{"compound": "Ge2ZrTiO6", "space_group": "Amm2, orthorhombic", "method": "mBJ", "calculated band gap [eV]": 2.82}
{"compound": "cubic strontium fluoride", "space_group": "Fm-3m, cubic", "method": "revPBE", "remark": "without LO-TO splitting", "ω_max(Γ) [cm⁻¹]": 260, "experimental value": "highest zone-centre phonon = 383 cm⁻¹ (fluorite, 300 K)"}
{"compound": "Mg7PbSe6Te2", "space_group": "Amm2, orthorhombic", "system": "under uniaxial strain of +2.4% in the [001] direction, other dimensions fixed", "method": "PBEsol", "average electron effective mass [m_0]": 0.59}
{"compound": "MgAl4SnN6", "space_group": "Cm", "method": "PBE0@PBE", "calculated lowest direct bandgap [eV]": 4.380}